Q: What does rev-vdW-DF2 give for a SnSSe (Se-Sn-S from the bottom) on GaSe bilayer with the GaSe layer on AbbA and the SnSSe layer on CaB sites (sites lettered from the bottom, anions in capitals, strained to a common lattice) (remark: not checked against measurements; sensitive to the choice of valence shells)?
A: The ΔE relative to the AbbA BcA configuration is 3.25 meV per unit cell and the interlayer separation measured between the facing planes of atoms is 3.146 Å.

Q: What does rev-vdW-DF2 give for a parallel bilayer of CdCl2 on GaSe midway between AbbA BcA and AbbA CaB stacking (sites lettered from the bottom, anions in capitals, strained to a common lattice) (remark: not checked against measurements; sensitive to the choice of valence shells)?
A: The ΔE relative to the AbbA BcA configuration is 12.29 meV per unit cell and the interlayer separation measured between the facing planes of atoms is 3.232 Å.